{"compound": "monoclinic Nb2 O10 Ta1 V1", "space_group": "Pm", "method": "DFT-PBEsol", "hole mass (harmonic mean over directions) [m_e]": 2.619}
{"compound": "Mg3Au3GaSb", "space_group": "R3m", "system": "on the lattice of Ag3Au3GaSb", "method": "DFT-PBEsol", "density of states within about 0.2 eV of the Fermi level [states/eV per atom]": 0.295}